First-principles data

We ran revPBE+D3 on geikielite (TiMgO3) in R-3 (remark: the highest of several in any direction) and found that its LO phonon frequency at Γ is 800 cm-1.
We ran LDA on rock-salt EuS (remark: the same as its TO mode, since it is a metal in this method) and found that its LO phonon frequency at Γ is 236 cm-1. When it is measured, the zone-centre LO phonon is 266.5 cm⁻¹ (cubic, IR measurement).
When perovskite CoKF3 is calculated with r2SCAN+U (remark: the highest of several; with HSE06's ε∞), the LO phonon frequency at Γ is 527 cm-1.
We ran B3LYP on delafossite CrCuO2 (remark: the highest of several in any direction) and found that its LO phonon frequency at Γ is 750 cm-1.
We ran HSE06 on calcite-type FeBO3 (remark: the highest of several in any direction) and found that its LO phonon frequency at Γ is 1394 cm-1.
When orthorhombic Ta3N5 is calculated with r2SCAN (remark: the highest of several in any direction), the LO phonon frequency at Γ is 954 cm-1.
We ran r2SCANh on rutile MgF2 in P42/mnm (remark: the highest of several in any direction) and found that its LO phonon frequency at Γ is 630 cm-1.
We ran revPBE on delafossite GaCuO2 (remark: the highest of several in any direction) and found that its LO phonon frequency at Γ is 689 cm-1.
When CrSc3O6 in R-3 is calculated with r2SCAN+D3 (remark: the highest of several in any direction; with HSE06's ε∞), the LO phonon frequency at Γ is 764 cm-1.
We ran r2SCAN on rutile MnF2 in P42/mnm (remark: the highest of several in any direction; with HSE06's ε∞) and found that its LO phonon frequency at Γ is 506 cm-1.
We ran PBE0 on PtSe2 in P-3m1 (remark: it relaxed far from the starting structure; the highest of several in any direction) and found that its LO phonon frequency at Γ is 244 cm-1.
When wurtzite BeO in P63mc is calculated with revPBE (remark: the highest of several in any direction), the LO phonon frequency at Γ is 1053 cm-1. Measurements on it find a zone-centre LO phonon of 1095 cm⁻¹ (wurtzite, single crystal, E1).
When delafossite LaCuO2 in R-3m is calculated with HSE06 (remark: the highest of several in any direction), the LO phonon frequency at Γ is 698 cm-1.
We ran revPBE+D3 on TbPO4 in I41/amd (remark: the highest of several in any direction) and found that its LO phonon frequency at Γ is 1149 cm-1.
We ran BLYP on kyawthuite (BiSbO4) (remark: the highest of several in any direction) and found that its LO phonon frequency at Γ is 654 cm-1.
When YLiF4 in I41/a is calculated with HSEsol (remark: the highest of several in any direction), the LO phonon frequency at Γ is 589 cm-1.
We ran LDA on Nd2Zr2O7 in Fd-3m (remark: the highest of several) and found that its LO phonon frequency at Γ is 672 cm-1.
We ran r2SCAN0 on α-W2LuKO8 (remark: the highest of several in any direction) and found that its LO phonon frequency at Γ is 989 cm-1.
We ran PBE on wurtzite ZnO in P63mc (remark: the highest of several in any direction) and found that its LO phonon frequency at Γ is 519 cm-1. As measured, it has a zone-centre LO phonon of 575 cm⁻¹ (A1, approximate, 0.2-0.8 at.% Mn-implanted, annealed at 700 °C, Raman scattering).
We ran BLYP on tetragonal Na3SbS4 (remark: the highest of several in any direction) and found that its LO phonon frequency at Γ is 361 cm-1.
We ran HSE06 on corundum-type Mg4Ta2O9 in P-3c1 (remark: the highest of several in any direction) and found that its LO phonon frequency at Γ is 819 cm-1.
We ran PBEsol on Li2GeO3 in Cmc21 (remark: the highest of several in any direction) and found that its LO phonon frequency at Γ is 875 cm-1.
When inverse spinel Fe2MgO4 in Imma is calculated with r2SCAN+U (remark: the highest of several in any direction; with HSE06's ε∞), the LO phonon frequency at Γ is 733 cm-1.
We ran LDA on pyrophanite (MnTiO3) in R-3 (remark: the highest of several in any direction) and found that its LO phonon frequency at Γ is 642 cm-1.